{"formula": "calcium-ferrite-type CaGa₂O₄", "xc": "r2SCAN", "elastic shear modulus [GPa]": 103, "Young modulus [GPa]": 261}
{"formula": "TaSe₂/monolayer WSi₂N₄ junction", "xc": "r²SCAN+rVV10 with HSE06 band edges", "remark": "this method failed a lab check: a barrier's change between two contacts, against spectra", "n-type SBH [eV]": 2.32, "p-type SBH [eV]": 0.374}
{"formula": "Imma SiB3(110) on P-3m1 HfS2(0001)", "xc": "r²SCAN+rVV10 with HSE06 band edges", "valence-band edge of SiB₃ above that of HfS₂ [eV]": 0.988, "conduction-band edge of SiB₃ above that of HfS₂ [eV]": 1.33}
{"formula": "zinc-blende BN(110) grown on Rh₂O₃(100), lattice match 2", "xc": "r²SCAN+rVV10", "interface separation energy [J/m2]": 1.58, "shortest interfacial contact distance [angstrom]": 1.43, "interface dipole Δ [eV]": 1.28}